* Lu<sub>2</sub>HfN<sub>3</sub> in P-3m1: HSE formation energy per atom -1.89 eV/atom
* Pb<sub>3</sub>CdS<sub>2</sub>Se<sub>2</sub> in R-3m: HSE formation energy per atom -0.58 eV/atom
* In3GaNSb3 in R3m: r²SCAN formation energy per atom 0.06 eV/atom
* Ba<sub>3</sub>Bi<sub>4</sub>O<sub>9</sub> in R32: GGA-PBEsol formation energy per atom -1.86 eV/atom
* AlBAsSb in Pmm2: HSE (remark: doubtful: it includes the strain energy of another functional's geometry) formation energy per atom 0.08 eV/atom
* NaCl-type WN: DFT-LDA formation energy per atom -0.14 eV/atom [observed: WN (phase not stated): formation enthalpy -24 kJ/mol]
* BaCa<sub>3</sub>BiTe<sub>2</sub>Br in Immm: PET-OMat-S (machine-learned potential) formation energy per atom -1.49 eV/atom
* WPt<sub>2</sub>Al in P4/mmm: DFT-LDA formation energy per atom -0.56 eV/atom
* BeAu<sub>2</sub> in I4/mmm: AM05 formation energy per atom -0.18 eV/atom
* ordered AuGaSe<sub>0.5</sub>Te<sub>1.5</sub> in C2: PET-OMat-S (machine-learned potential) formation energy per atom -0.26 eV/atom
* ReTiB<sub>2</sub> in Amm2: GGA-PBEsol formation energy per atom -0.77 eV/atom
* TiRbKF₄Cl₂ in No. 8: DFT-LDA formation energy per atom -2.98 eV/atom
* Ag<sub>2</sub>ZnSiSSe<sub>3</sub> in Cm: GGA-PBEsol formation energy per atom -0.36 eV/atom
* ZnInGaSe<sub>4</sub> in I-4: r²SCAN+D3(BJ)-ATM formation energy per atom -0.75 eV/atom
* ordered Cs<sub>0.25</sub>Rb<sub>0.25</sub>Li<sub>0.5</sub>Br<sub>0.75</sub>Cl<sub>0.25</sub> in Amm2: PET-OMat-S (machine-learned potential) formation energy per atom -1.84 eV/atom
* SiWCN in P3m1: r²SCAN formation energy per atom -0.10 eV/atom
* LaPdIn2Si in Imm2: WC (remark: doubtful: it includes the strain energy of another functional's geometry) formation energy per atom -0.56 eV/atom
* K2SrLa3Ca6 in I4mm: r²SCAN formation energy per atom 0.14 eV/atom
* LaPdAs in F-43m: AM05 formation energy per atom -1.05 eV/atom
* Na3CuCl4 in I-42m: mBEEF formation energy per atom -1.64 eV/atom
* Ba2GaSbO6 in Fm-3m: HSE (remark: doubtful: it includes the strain energy of another functional's geometry) formation energy per atom -2.28 eV/atom
* cubic Li3Bi in Fm-3m: WC (remark: doubtful: it includes the strain energy of another functional's geometry) formation energy per atom -0.57 eV/atom [observed: formation enthalpy -234 kJ/mol]
* AgFeI4 in I-4: GGA-PBEsol (remark: not the ground state) formation energy per atom -0.35 eV/atom
* Ti<sub>3</sub>WC<sub>4</sub> in R-3m: r²SCAN formation energy per atom -0.81 eV/atom